Simulation summary

According to PET-OMat-S (machine-learned potential), manganese nickel fluoride (MnNi₃F₈) [P2/m] (remark: without LO-TO splitting) has an ω_max(Γ) of 513 cm^-1.
According to PBE0@PBE, α-GeTe [R3m] has a calculated direct gap Eg,dir of 1.552 eV.
According to PET-OMat-S (machine-learned potential), Nb3TaC4 [R-3m] has a polycrystalline shear modulus in the Voigt-Reuss-Hill approximation of 160.4 GPa, a Young's modulus (Voigt–Reuss–Hill average) of 406.8 GPa, an elastic tensor component C11 of 495.7 GPa, an elastic tensor component C12 of 173.8 GPa, an elastic tensor component C13 of 208.2 GPa and an elastic tensor component C33 of 460.8 GPa.
According to r2SCAN, vanadium tungsten molybdenum silicide (VW₂MoSi₈) [P2/m] has a calculated energy gap of 0.00 eV.
According to PBE, tantalum niobium vanadium carbide (Ta₂NbVC₃) [R3m] (10 GPa) has a density of electronic states g(E) within roughly 0.2 eV on either side of the Fermi level of 0.424 states/eV per atom.
According to PBE, ordered Sc₀.₂₅Ga₀.₅Al₀.₂₅N [P3m1] (8 GPa) has a (V − V0)/V0 of -4.379 %.
At the WC level, zincblende Si₀.₅Ge₀.₅ shows a polycrystalline shear modulus in the Voigt-Reuss-Hill approximation of 56.32 GPa, a Young's modulus (Voigt–Reuss–Hill average) of 137.4 GPa, an elastic tensor component C11 of 137.8 GPa, an elastic tensor component C12 of 53.72 GPa and an elastic tensor component C44 of 68.54 GPa.
According to PBE+D3(BJ), ordered W₀.₅Mo₀.₅S₁.₅Te₀.₅ [P3m1] has a volume of 18.8 Å³/atom.